First-principles data

| compound | system | functional | remark | valence band maximum below the vacuum level [eV] |
|---|---|---|---|---|
| As | freestanding sheet | revTPSS | - | 4.35 |
| Ge2SeTe | freestanding sheet, under an in-plane biaxial strain of +2% | r²SCAN | - | 4.60 |
| SnSe2 | freestanding sheet, in the SnS2 lattice | LDA | - | 5.60 |
| Ge2SSe | sheet, +1% biaxial strain in its plane | GGA-PBE | doubtful: it relaxed to a cell whose proportions differ from the given one's by over 8% | 5.18 |
| In2SeS | freestanding sheet, +4% in-plane uniaxial strain perpendicular to the shortest lattice vector | PBE0@PBE | - | 6.89 |
| ZrSSe | freestanding sheet | HSEsol | - | 6.37 |
| HfTiS2Se2 | freestanding sheet, under an in-plane biaxial strain of +1.6% | r²SCAN | - | 6.07 |
| SbBiSe2Te | freestanding sheet | WC | doubtful | 5.14 |
| InS | freestanding sheet | HSE | - | 6.95 |
| CrSBr | sheet | HSE | - | 6.91 |
| VSSe | freestanding sheet, in the MoSSe lattice | GGA-PBE | doubtful | 5.81 |
| SnBiSbSe4 | freestanding sheet | LDA | doubtful | 5.62 |
| PtSe2 | freestanding sheet | GGA-PBEsol | - | 5.73 |
| GeBiInTe4 | freestanding sheet, under an in-plane biaxial strain of -0.5% | PBE0 | doubtful: the k-points may have missed a band edge, or a crossing of bands | 5.53 |
| ZrNBr | freestanding sheet, under an in-plane biaxial strain of -2% | HSE | - | 6.79 |
| GeSnSSe3 | sheet | GGA-PBEsol | doubtful | 5.69 |
| InTe | sheet | HSEsol | - | 5.97 |
| Pt3TeS2Se3 | freestanding sheet, under an in-plane biaxial strain of -2% | PBE0@PBE | - | 6.22 |
| MnBr2 | freestanding sheet, in the FeBr2 lattice | GGA-PBEsol | - | 5.48 |
| ZrSe2 | sheet | HSE | - | 6.00 |
| VCrCl6 | freestanding sheet, +1% in-plane uniaxial strain perpendicular to the shortest lattice vector | r²SCAN | - | 6.59 |
| SnPtS4 | sheet | LDA | - | 6.23 |
| Bi2Sb2SeS3Te2 | freestanding sheet | GGA-PBE | - | 5.84 |
| PtSSe | sheet, +3% biaxial strain in its plane | GGA-PBEsol | - | 5.77 |
| SnCdS2 | freestanding sheet, in the SnCdSe2 lattice | GGA-PBEsol | doubtful | 5.78 |
| RuNiCl6 | freestanding sheet, under an in-plane biaxial strain of +0.5% | GGA-PBEsol | - | 6.29 |
| CaH2O2 | freestanding sheet | GGA-PBEsol | - | 4.87 |
| Mo2SeS3 | freestanding sheet, +2.4% uniaxial strain along the shortest lattice vector, other dimensions fixed | GGA-PBE | doubtful | 5.50 |
| As2Se3 | freestanding sheet | GGA-PBEsol | - | 5.24 |
| GeSe | freestanding sheet | GGA-PBE | - | 4.48 |
| GeSe2 | sheet | r²SCAN | - | 5.94 |
| HfSnS4 | freestanding sheet | GGA-PBEsol | - | 6.52 |